Computed values

Sn$_{2}$CuNiLa in P4/nmm, tetragonal by r²SCAN -> interband ε2 (0.5 eV) 50, interband ε2 (0.75 eV) 26, interband ε2 (1 eV) 17, interband ε2 (1.25 eV) 14, interband ε2 (1.5 eV) 14, interband ε2 (2 eV) 13
PdCaBa$_{2}$O$_{6}$ in Fm$\bar{3}$m, cubic by r²SCAN -> interband ε2 (3 eV) 0.76, interband ε2 (5 eV) 1.4
LaAg5 in P6/mmm by r²SCAN -> interband ε2 (0.5 eV) 74, interband ε2 (0.75 eV) 59, interband ε2 (1 eV) 35, interband ε2 (1.25 eV) 19, interband ε2 (1.5 eV) 11, interband ε2 (2 eV) 9.2
PdIrRh$_{6}$ in P4/mmm, tetragonal by r²SCAN -> interband ε2 (0.5 eV) 264, interband ε2 (0.75 eV) 125, interband ε2 (1 eV) 76, interband ε2 (1.25 eV) 56, interband ε2 (1.5 eV) 45, interband ε2 (2 eV) 29
In$_{2}$Zn$_{2}$Ba$_{3}$Ge$_{4}$ in P$\bar{3}$m1, trigonal by r²SCAN -> interband ε2 (3 eV) 15, interband ε2 (5 eV) 6.1
Au$_{2}$Mg$_{5}$Sr in Immm, orthorhombic by r²SCAN -> interband ε2 (0.5 eV) 90, interband ε2 (0.75 eV) 50, interband ε2 (1 eV) 30, interband ε2 (1.25 eV) 20, interband ε2 (1.5 eV) 16, interband ε2 (2 eV) 12
SrCaAu6 in Pm-3 by r²SCAN -> interband ε2 (0.5 eV) 24, interband ε2 (0.75 eV) 32, interband ε2 (1 eV) 15, interband ε2 (1.25 eV) 11, interband ε2 (1.5 eV) 12, interband ε2 (2 eV) 9.8
AuAg$_{2}$Mg$_{2}$ in C2/m, monoclinic by r²SCAN -> interband ε2 (3 eV) 6.6, interband ε2 (5 eV) 3.1
AlAu$_{6}$Y in C2/m, monoclinic by r²SCAN -> interband ε2 (0.5 eV) 56, interband ε2 (0.75 eV) 56, interband ε2 (1 eV) 48, interband ε2 (1.25 eV) 45, interband ε2 (1.5 eV) 31, interband ε2 (2 eV) 19
Au$_{4}$AgBa$_{2}$Si$_{3}$ in P$\bar{4}$m2, tetragonal by r²SCAN -> interband ε2 (3 eV) 8.1, interband ε2 (5 eV) 6.0
Sr2Pd6GeSb in C2/m by r²SCAN -> interband ε2 (0.5 eV) 57, interband ε2 (0.75 eV) 31, interband ε2 (1 eV) 20, interband ε2 (1.25 eV) 18, interband ε2 (1.5 eV) 19, interband ε2 (2 eV) 15
BiSc$_{2}$Sb in P6$_{3}$/mmc, hexagonal by r2SCAN+rVV10 -> interband ε2 (0.5 eV) 9.3, interband ε2 (0.75 eV) 9.8, interband ε2 (1 eV) 13, interband ε2 (1.25 eV) 16, interband ε2 (1.5 eV) 16, interband ε2 (2 eV) 16